Computed values

formula & system & functional & remark & ²⁷Al quadrupolar coupling constant [MHz] & net unpaired spin inside the atomic Voronoi polyhedron [electrons] \\
\hline
corundum (alumina) & Hf_Al–Hf_Al, charge 0, spin 1, about Ci symmetry, nucleus: Al with 6 O at 1.77 to 2.03 Å, 3.32 Å from the atom with the most spin, mean of 2 alike & PBEsol on HSE06 geometries & the ground state is unsure & -7.65 & 0.006 \\